| Formula | Symmetry | System | Functional | Remark | Result | experimental value |
|---|---|---|---|---|---|---|
| CaSnTe2 | P4/mmm | - | PET-MAD-S 1.6 (machine-learned potential) | - | lowest zone-center optical phonon frequency (negative if imaginary) -34.73 1/cm | - |
| AgAlS2 | Pna21 | at 2 GPa | r²SCAN+D4 | - | lowest zone-center optical phonon frequency (negative if imaginary) 34.27 1/cm; one-third of the trace of the high-frequency dielectric tensor 5.311; static refractive index n(0) averaged over directions 2.305 | AgAlS2 (chalcopyrite, I-42d) at ambient pressure: refractive index = 2.3 |
| CdHg2BeS4 | Cm | - | MACE-MPA-0 (machine-learned potential) | - | lowest zone-center optical phonon frequency (negative if imaginary) 23.91 1/cm | - |
| Cu4InLa | F-43m | biaxially strained by +2% in the (001) plane | PET-OMat-S (machine-learned potential) | - | lowest zone-center optical phonon frequency (negative if imaginary) 92.77 1/cm | - |
| BrF2K | P63/mmc | lattice parameters set to RbBrF2 values | HSE06 hybrid DFT | - | lowest zone-center optical phonon frequency (negative if imaginary) 20.64 1/cm | - |
| In5AlSb6 | P3m1 | - | DFT (PBEsol) | - | lowest zone-center optical phonon frequency (negative if imaginary) 22.33 1/cm | - |
| CaPdRuSi2 | I-4m2 | - | DFT (PBEsol) | - | lowest zone-center optical phonon frequency (negative if imaginary) 163.4 1/cm | - |
| Hg4S3Se | R3m | - | r2SCAN meta-GGA | - | lowest zone-center optical phonon frequency (negative if imaginary) 17.18 1/cm | - |
| PS2ScSe2 | C2 | - | DFT-LDA | - | lowest zone-center optical phonon frequency (negative if imaginary) 62.48 1/cm | - |
| Fe2Pt3Mn | C2/m | - | r2SCAN meta-GGA | not the ground state | lowest zone-center optical phonon frequency (negative if imaginary) -144.5 1/cm | - |
| AgBiPb | C2/m | - | HSE06 hybrid DFT | doubtful: the cells may differ in a second way, such as a distortion that only some of them made, so their differences needn't come from the stated change | lowest zone-center optical phonon frequency (negative if imaginary) 27.88 1/cm | - |
| TaNb3V4Al4 | Pmm2 | -0.5% biaxial strain in the (001) plane | PET-MAD-S 1.6 (machine-learned potential) | - | lowest zone-center optical phonon frequency (negative if imaginary) 94.24 1/cm | - |
| CGe2SiSn4 | Amm2 | +1.6% uniaxial deformation along [100] | HSE06 hybrid DFT | - | lowest zone-center optical phonon frequency (negative if imaginary) 47.78 1/cm | - |
| BiO6PbPt | P312 | biaxially strained by +2.4% in the (0001) plane | DFT (PBEsol) | - | lowest zone-center optical phonon frequency (negative if imaginary) 64.19 1/cm | - |
| Al2MoNi | Fm-3m | biaxially strained by +3% in the (001) plane | EAM (force field) | - | lowest zone-center optical phonon frequency (negative if imaginary) 163.8 1/cm | - |
| Al2C2HfTi3 | P3m1 | - | r2SCAN meta-GGA | - | lowest zone-center optical phonon frequency (negative if imaginary) 82.07 1/cm | - |
| Mo3Ti | Fm-3m | - | MACE-MPA-0 (machine-learned potential) | - | lowest zone-center optical phonon frequency (negative if imaginary) 189.2 1/cm | - |
| NbSi4Ti3 | Pm | - | DFT (PBEsol) | - | lowest zone-center optical phonon frequency (negative if imaginary) 164.5 1/cm; electron-phonon coupling constant λ 0.337; electron mean free path (EMFP) at 300 K 6.062 nm | - |
| Mg2Pd2Sc | P-3m1 | - | HSE06 hybrid DFT | - | lowest zone-center optical phonon frequency (negative if imaginary) 117.7 1/cm | - |
| AgIr7 | P4/mmm | biaxially strained by -1.5% in the (110) plane | optPBE-vdW | - | lowest zone-center optical phonon frequency (negative if imaginary) 48.58 1/cm | - |
| AgCl6IrRb2 | P-3m1 | - | r2SCAN meta-GGA | - | lowest zone-center optical phonon frequency (negative if imaginary) 48.26 1/cm | - |
| BeCd2Te6Zn3 | P3m1 | - | HSE06 hybrid DFT | - | lowest zone-center optical phonon frequency (negative if imaginary) 23.24 1/cm | - |
| Ag2KO3PS | Cm | lattice parameters set to KNa2PO3S values | r2SCAN meta-GGA | - | lowest zone-center optical phonon frequency (negative if imaginary) 25.61 1/cm; one-third of the trace of the high-frequency dielectric tensor 3.909; static refractive index n(0) averaged over directions 1.977 | - |
| As2Sb2S3Te3 | R-3m | - | rVV10 | - | lowest zone-center optical phonon frequency (negative if imaginary) -129.3 1/cm | - |
| RhSn2 | Fm-3m | under biaxial strain of +2% in the (001) plane, other dimensions fixed | DFT (PBEsol) | - | lowest zone-center optical phonon frequency (negative if imaginary) 127.8 1/cm | - |
| AlBaIn | I4/mmm | - | vdW-DF3-opt2 | - | lowest zone-center optical phonon frequency (negative if imaginary) 58.19 1/cm | - |
| NbRu3 | P63/mmc | - | SevenNet-l3i5 (machine-learned potential) | - | lowest zone-center optical phonon frequency (negative if imaginary) 50.66 1/cm | - |
| Ba2H2S | P-3m1 | pressure: 8 GPa | BLYP | - | lowest zone-center optical phonon frequency (negative if imaginary) 80.94 1/cm; one-third of the trace of the high-frequency dielectric tensor 4.333; static refractive index n(0) averaged over directions 2.082; linear birefringence (e-ray index minus o-ray index) 0.008 | - |
| As4In2MgSn | I-42m | - | HSE06 hybrid DFT | - | lowest zone-center optical phonon frequency (negative if imaginary) 62.26 1/cm | - |
| Hg4SSe2Te | P-4m2 | - | DFT (PBEsol) | - | lowest zone-center optical phonon frequency (negative if imaginary) 15.90 1/cm | - |
| Ba2BiInS5 | Cmc21 | - | PET-MAD-S 1.6 (machine-learned potential) | - | lowest zone-center optical phonon frequency (negative if imaginary) 34.00 1/cm | - |
| chalcopyrite Sb2SnZn | - | biaxially strained by +3.6% in the (001) plane | PET-OMAD-S (machine-learned potential) | - | lowest zone-center optical phonon frequency (negative if imaginary) 41.68 1/cm | - |